DFT results

- triclinic I6O6Tl4 in P-1: r²SCAN+rVV10 net magnetization 0.00 Bohr magnetons per atom
- tetragonal F2HKZn in P4/mmm: r²SCAN+rVV10 formation enthalpy -1.98 eV per atom